Calculated properties

* Pb₄SnSe₃Te₂ (R3m, No. 160), +1.5% biaxial strain in the (11-20) plane, other dimensions held: r²SCAN (remark: doubtful: the cells may differ in a second way, such as a distortion that only some of them made, so their differences needn't come from the stated change) shortest bond length from Sn to its first coordination sphere 2.824 angstrom, maximum distance from Sn to its first-shell neighbors 3.421 angstrom
* Cu₄Cd₂SnSiS₂Se₆ (Cm, No. 8): HSE shortest bond length from Sn to its first coordination sphere 2.420 angstrom, maximum distance from Sn to its first-shell neighbors 2.533 angstrom
* AuAg₄CuSn₄ (Pm, No. 6): GGA-PBEsol shortest bond length from Sn to its first coordination sphere 2.680 angstrom, maximum distance from Sn to its first-shell neighbors 3.262 angstrom
* ZrSnS₂Se₂ (Cm, No. 8): r²SCAN shortest bond length from Sn to its first coordination sphere 2.608 angstrom, maximum distance from Sn to its first-shell neighbors 2.720 angstrom
* Pb₃SnSe₃Te (Amm2, No. 38), -3% biaxial strain in the (001) plane: r²SCAN (remark: doubtful: two programs disagree under PBEsol) shortest bond length from Sn to its first coordination sphere 2.981 angstrom, maximum distance from Sn to its first-shell neighbors 3.149 angstrom